PbPo (P63/mmc) was studied in r2SCAN+rVV10, where its magnetic moment per atom equals 0.00 Bohr magnetons per atom.

Within r²SCAN, Mg8Ni3Mn2O13 (No. 1) is found to have a magnetic moment per atom of 0.08 Bohr magnetons per atom.

Within r²SCAN, BeI2 (No. 43) is found to have a magnetic moment per atom of 0.00 Bohr magnetons per atom.

ErHS (No. 187) was studied in r²SCAN (remark: 4f moments left out), where its magnetic moment per atom equals 0.00 Bohr magnetons per atom.

Within r2SCAN+U, Ti2NbO3 (No. 189) is found to have a magnetic moment per atom of 0.00 Bohr magnetons per atom.

Li2BaMg4 (No. 139) was studied in r²SCAN, where its magnetic moment per atom equals 0.00 Bohr magnetons per atom.

Within r²SCAN, GdAsO (No. 44) is found to have a magnetic moment per atom of 0.00 Bohr magnetons per atom.

SrPtAl4Ge2 (No. 123) was studied in r²SCAN, where its magnetic moment per atom equals 0.00 Bohr magnetons per atom.

Within r²SCAN, CaBiSiS4 (No. 126) is found to have a magnetic moment per atom of 0.00 Bohr magnetons per atom.

Within r2SCAN+rVV10, ordered InSe0.75S0.25 (No. 186) is found to have a magnetic moment per atom of 0.00 Bohr magnetons per atom.

Within r²SCAN, Na3Sm5Rh5Ta3O24 (No. 11) (remark: 4f moments left out) is found to have a magnetic moment per atom of 0.00 Bohr magnetons per atom.

Within r2SCAN+rVV10, Sb2Te2S (No. 160) is found to have a magnetic moment per atom of 0.00 Bohr magnetons per atom.

BiOF (No. 57) was studied in r²SCAN, where its magnetic moment per atom equals 0.00 Bohr magnetons per atom.

Within r2SCAN+rVV10, GaSe2 (No. 14) is found to have a magnetic moment per atom of 0.00 Bohr magnetons per atom.

Within r2SCAN+rVV10, CsSbSe4 (No. 2) is found to have a magnetic moment per atom of 0.00 Bohr magnetons per atom.

Within r2SCAN+rVV10, Cu3CrS3 (No. 148) is found to have a magnetic moment per atom of 0.43 Bohr magnetons per atom.

Pt4IrSe4 (P21/c) was studied in r²SCAN, where its magnetic moment per atom equals 0.00 Bohr magnetons per atom.

Within r²SCAN, ScPt2In2 (No. 194) is found to have a magnetic moment per atom of 0.00 Bohr magnetons per atom.

Within PBEsol, CoNiBe2 (No. 225) is found to have a magnetic moment per atom of 0.00 Bohr magnetons per atom.

Within r2SCAN+rVV10, Cs2(NO3)Br (No. 62) is found to have a magnetic moment per atom of 0.00 Bohr magnetons per atom.

W2IrB6 (No. 63) was studied in r²SCAN, where its magnetic moment per atom equals 0.00 Bohr magnetons per atom.

Mg2TiO3 (No. 157) was studied in r²SCAN, where its magnetic moment per atom equals 0.00 Bohr magnetons per atom.

LiAlSi3C4 (Pmn21) was studied in r²SCAN, where its magnetic moment per atom equals 0.00 Bohr magnetons per atom.

Within r²SCAN, LaSbSiO6 (P6322) is found to have a magnetic moment per atom of 0.00 Bohr magnetons per atom.

cubic SrVO3 (Pm-3m) was studied in r²SCAN, where its magnetic moment per atom equals 0.20 Bohr magnetons per atom.

Within r2SCAN+U, MnNbO4 (No. 2) is found to have a magnetic moment per atom of 0.00 Bohr magnetons per atom.

Within r2SCAN+D4, PtTe4 (No. 166) is found to have a magnetic moment per atom of 0.00 Bohr magnetons per atom.

Within r2SCAN+rVV10, WBSe3 (No. 156) is found to have a magnetic moment per atom of 0.00 Bohr magnetons per atom.

MgAg2Sn (Fm-3m) was studied in r²SCAN, where its magnetic moment per atom equals 0.00 Bohr magnetons per atom.

Within rev-vdW-DF2, SnGe2Te4 (R-3m) is found to have a magnetic moment per atom of 0.00 Bohr magnetons per atom.

Within r²SCAN, ScHfN2 (No. 166) is found to have a magnetic moment per atom of 0.00 Bohr magnetons per atom.

UMoO6 (P4/nmm) was studied in r²SCAN, where its magnetic moment per atom equals 0.00 Bohr magnetons per atom.